First-principles data

Q: What does rVV10 give for a sheet of AgC4N3 (Ima2) (2 layers)?
A: The mean electron mass is 1.86 m_e.

Q: What does r2SCAN+D3(BJ) give for HfZrTiS₃Se₃ (Cm, No. 8) (remark: doubtful)?
A: The mean electron mass is 0.68 m_e.